{"formula": "an As dangling bond (backed by two Ga and one Al) near the interface of Al2O3 on As-terminated GaAs(001)", "case": "1.0 Å into the GaAs from interface 2, the lower As-terminated (001) face of GaAs against Al2O3, total charge +1, reaction: among the atoms of As-H, a step that breaks As-H and forms As-H and As-As", "xc": "DFT-r2SCAN", "remark": "one path at one site in one model; not checked against measurements", "energy of the initial state relative to the neutral passivated site alone and a hole at the valence edge of GaAs [eV]": 0.09, "final-state energy relative to the neutral passivated site and a hole at the valence-band top of GaAs [eV]": -0.26}